Cd on Ga's site next to S on N's site in wurtzite GaN [P63mc] (in its lowest form at each charge) was studied in DFT-HSE06 (remark: it may have changed its form; not checked against measurements), where its CTL (+1/0) referenced to the valence band edge, +2% in-plane biaxial strain on (001) equals 0.105 eV.